- hydroxylated (-111) surface of monoclinic ZrO2 with 4.5 bridging OH groups per nm², I atom (bonded to 2 Zr of the surface) of reacted SiH2I2 (split into SiH2 (on O and Zr), I (on Zr) and I (with no bond to the surface)), adsorption density 0.75 nm⁻²: PBEsol ΔSCF on r²SCAN+rVV10 geometries (remark: its lab check passed, but had no case like this; other products may be lower) BE(I 3d5/2) relative to E_vac of the surface prior to adsorption (single-line experimental calibration) 623.59 eV
- monoclinic HfO2(-111) hydroxylated to 2.3 bridged and 2.3 terminal OH groups/nm², I atom (bonded to Hf of the surface; accepting an H bond from O) of reacted HI (split into I (on Hf) and H (on O)), adsorption density 0.76 nm⁻²: HSE06 ΔSCF on r²SCAN+rVV10 geometries (remark: its lab check passed, but had no case like this; other products may be lower) BE(I 3d5/2) relative to E_vac of the surface prior to adsorption (single-line experimental calibration) 623.65 eV